First-principles data

KHBr2 in P63/mmc, neutral Br vacancy, 32-atom cell by r2SCAN+D3(BJ) -> net spin moment of the cell 1 μB, largest spin moment on one atom 0.639 μB
Al6 Cu3 Sr2(10-10) surface in P-62m, 20.1 Å thin film by rev-vdW-DF2 -> work function 3.21 eV
ZrMoCr2C2 in P4mm by r²SCAN -> elastic constant C33 493.4 GPa, elastic constant C44 124.2 GPa, Poisson's ratio (Hill average) 0.259, longitudinal speed of sound in a polycrystal 7.776 km/s, transverse speed of sound in a polycrystal 4.433 km/s, elastic Debye temperature 644.4 K
zinc-blende MgSe in F-43m, Cr substituting for Mg, 12.5% Cr by Hartree-Fock -> net spin moment of the cell 4 μB, largest spin moment on one atom 3.777 μB
Bi3 Mn2(10-11) surface in R-3c, 8.5 Å thin film by GGA-PBEsol -> work function 4.26 eV
La1 Ni4 Zn2 in I4/mmm, V_La⁰, 28-atom cell, chemical potentials of the pure elements by HSE (remark: doubtful: it includes the strain energy of another functional's geometry) -> defect formation energy 3.90 eV
Cu1 Gd1(110) surface in Pm-3m, 7.3 Å thin film by HSEsol -> net moment 3.91 μB/atom
Hg3ZrSe2Br6 in P21/c, (001) surface, 13.5 Å film by HSE -> surface energy 0.18 J/m2
Ga3 In1 Se4 in P2/m by DFT-LDA -> calculated smallest direct gap 0.597 eV
Bi1 Pd12 Sb1 Sc2 in I4/mmm by SOGGA -> density of states within about 0.4 eV of the Fermi level 0.400 states/eV per atom, energy of mixing from ScPd6Sb and ScPd6Bi in the P4/mmm structure 0.541 meV/atom
Cu1 Pt9 Zn2 in P4/mmm, Mg_Zn, 1 out of 8 by HSE -> substitution energy -1.02 eV
Ge1 S2 in P4₂/nmc, Ti_Ge, 1 out of 8 by HSE06+D3 -> lattice constant a 3.493 Å, lattice constant c 11.45 Å, mean distance from the doped site to its 4 nearest neighbours 2.259 Å, change in volume per atom 1.195 %